{"compound": "low-density non-crystalline InGaZnO4 (mass density 4.75 g/cm³)", "system": "O atom (bonded to 1 Ga and 2 Zn; 3.34 Å from the defect) at an O vacancy holding two H (charge +2; as one H on metal and a hydroxyl; the missing O was bonded to 1 In and 3 Zn; nearest metals Zn at 1.9 Å, In at 1.9 Å, Zn at 2.0 Å, Zn at 3.1 Å and Zn at 3.2 Å)", "method": "r2SCAN", "remark": "such values missed their lab check; a learned potential made the glass", "¹⁷O NMR quadrupolar coupling parameter C_Q [MHz]": 4.78, "quadrupolar asymmetry parameter ηQ": 0.51}